First-principles data

Ca8As5S (I-4), neutral As vacancy (site 2 of 2), 28-atom cell, from the pure elements; r²SCAN; defect formation enthalpy ΔH<sub>f</sub>: 1.78 eV